According to r²SCAN+rVV10, monoclinic ZrNb4 in No. 12 has a density of states within about 0.2 eV of the Fermi level of 1.490 states/eV per atom.

At the LDA level, TaAu in P4/mmm shows a density of states within about 0.2 eV of the Fermi level of 0.663 states/eV per atom and a mean Fermi velocity of 6.295 10⁵ m/s.

According to PBEsol, orthorhombic Ta2CoB2 in No. 71 (on the lattice of Mo2CoB2) has a density of states within about 0.2 eV of the Fermi level of 0.518 states/eV per atom.

At the HSE12s level, hexagonal ordered TiP0.5Sb0.5 in No. 194 (+2% uniaxial strain along [11-20], other dimensions held) shows a density of states within about 0.2 eV of the Fermi level of 0.293 states/eV per atom, an energy relative to the unstrained cell of 4.340 meV/atom and a uniaxial stress, positive in tension of 3.921 GPa.

According to r²SCAN-L, cubic RuVCoGa in No. 216 (on the lattice of RuFeCoGa) has a density of states within about 0.2 eV of the Fermi level of 0.714 states/eV per atom, a mean Fermi velocity of 2.078 10⁵ m/s, a spin polarisation near the Fermi level of 93.47 % and a largest spin moment on one atom of 0.889 μB.

According to r2SCAN, CrMoO6 in P4/mmm (at 7.5 GPa) has a density of states within about 0.2 eV of the Fermi level of 0.429 states/eV per atom.

At the LDA level, tetragonal BiSbTe in No. 129 shows a density of states within about 0.2 eV of the Fermi level of 0.370 states/eV per atom.

According to HSE06, monoclinic TaW7 in No. 12 has a density of states within about 0.2 eV of the Fermi level of 0.272 states/eV per atom.

According to r2SCAN, AuCu5P in P4/mmm has a density of states within about 0.2 eV of the Fermi level of 0.356 states/eV per atom.

At the PBEsol level, tetragonal Hf5Te4 in No. 87 (+3% shear strain between [001] and [100]) shows a density of states within about 0.2 eV of the Fermi level of 0.528 states/eV per atom, an energy relative to the unstrained cell of 3.912 meV/atom and a shear stress of 1.784 GPa.

According to r2SCAN, ZrTi2VC4 in C2/m (-3.6% biaxial strain in the (001) plane, other dimensions held) (remark: doubtful: the average over energy may be far from the value at the Fermi level itself, and can even change the other way) has a density of states within about 0.2 eV of the Fermi level of 0.252 states/eV per atom.

According to LDA, monoclinic ScHf5 in No. 8 (at 1 GPa) has a density of states within about 0.2 eV of the Fermi level of 0.663 states/eV per atom.

According to MS1, orthorhombic LaCd2SiN in No. 63 has a density of states within about 0.2 eV of the Fermi level of 0.218 states/eV per atom.

According to PBEsol, orthorhombic GdY2Ag3In3 in No. 38 (+0.5% biaxial strain in the (001) plane) has a density of states within about 0.2 eV of the Fermi level of 0.471 states/eV per atom, a spin polarisation near the Fermi level of -7.31 %, a largest spin moment on one atom of 6.813 μB, an energy relative to the unstrained cell of 0.437 meV/atom and a mean in-plane stress, positive in tension of 0.670 GPa.

At the LDA level, tetragonal Ti2CrN3 in No. 139 (-2.25% biaxial strain in the (001) plane) shows a density of states within about 0.2 eV of the Fermi level of 0.483 states/eV per atom, a spin polarisation near the Fermi level of 14.55 %, a largest spin moment on one atom of 1.566 μB, an energy relative to the unstrained cell of 23.96 meV/atom and a mean in-plane stress, positive in tension of -18.66 GPa.

At the HSE06 level, Co7Ag in Fm-3m (on the lattice of Rh7Ag) shows a density of states within about 0.2 eV of the Fermi level of 0.258 states/eV per atom, a spin polarisation near the Fermi level of -4.55 % and a largest spin moment on one atom of 2.244 μB.

At the PBEsol level, Co3Si2 in P4/mmm (on the lattice of Co3Al2) shows a density of states within about 0.2 eV of the Fermi level of 0.949 states/eV per atom, a spin polarisation near the Fermi level of -60.13 % and a largest spin moment on one atom of 1.772 μB.

According to HSE06, tetragonal CeCu2Sn2 in No. 139 has a density of states within about 0.2 eV of the Fermi level of 0.255 states/eV per atom, a spin polarisation near the Fermi level of -1.32 % and a largest spin moment on one atom of 1.007 μB.

According to PBEsol, monoclinic ordered MnSi0.5Ge0.5 in No. 4 has a density of states within about 0.2 eV of the Fermi level of 0.686 states/eV per atom, a spin polarisation near the Fermi level of -42.60 % and a largest spin moment on one atom of 1.091 μB.

At the r2SCAN level, trigonal MgLaCu2Sb2 in No. 164 shows a density of states within about 0.2 eV of the Fermi level of 0.348 states/eV per atom.

According to optB88-vdW, CdAlH5 in Immm has a density of states within about 0.2 eV of the Fermi level of 0.015 states/eV per atom.

At the r²SCAN+rVV10+SOC level, trigonal ZrTaSe2Te2 in No. 164 (at 1.5 GPa) shows a density of states within about 0.2 eV of the Fermi level of 0.462 states/eV per atom.

At the HSE06 level, NbW2Pt2Al4 in C222 (remark: doubtful: the average over energy may be far from the value at the Fermi level itself, and can even change the other way) shows a density of states within about 0.2 eV of the Fermi level of 0.439 states/eV per atom.

At the r²SCAN+SOC level, tetragonal Mg5Pd4Co in No. 123 shows a density of states within about 0.2 eV of the Fermi level of 0.360 states/eV per atom.

According to rev-vdW-DF2, ZrSnSe4 in P2/m (on the lattice of ZrPtSe4) has a density of states within about 0.2 eV of the Fermi level of 0.159 states/eV per atom.

At the PBEsol level, monoclinic Y2WMoSi2C in No. 8 (+2% uniaxial strain along [001], other dimensions held) shows a density of states within about 0.2 eV of the Fermi level of 0.270 states/eV per atom, an energy relative to the unstrained cell of 4.720 meV/atom and a uniaxial stress, positive in tension of 4.377 GPa.

At the LDA level, BiHfZr2N4 in P2/m shows a density of states within about 0.2 eV of the Fermi level of 0.345 states/eV per atom.

According to rev-vdW-DF2, orthorhombic CuO in No. 64 (started as Cmce) has a density of states within about 0.2 eV of the Fermi level of 0.764 states/eV per atom.

According to PBEsol, hcp Ru (-1.5% uniaxial strain along [11-20]) has a density of states within about 0.2 eV of the Fermi level of 0.788 states/eV per atom, a mean Fermi velocity of 6.642 10⁵ m/s, an energy relative to the unstrained cell of 5.635 meV/atom and a uniaxial stress, positive in tension of -8.752 GPa.

According to r²SCAN+SOC, Ta5Au in C2/m has a density of states within about 0.2 eV of the Fermi level of 0.741 states/eV per atom.

According to PBEsol, rhombohedral Au2BiSe in No. 166 has a density of states within about 0.2 eV of the Fermi level of 0.433 states/eV per atom, a mean Fermi velocity of 8.020 10⁵ m/s, a shear modulus (Hill average) of 19.59 GPa, a Young's modulus (Hill average) of 55.04 GPa, an elastic constant C11 of 126.9 GPa and an elastic constant C12 of 74.95 GPa.

According to vdW-DF-cx, trigonal MgLaNi2In2 in No. 164 has a density of states within about 0.2 eV of the Fermi level of 0.795 states/eV per atom.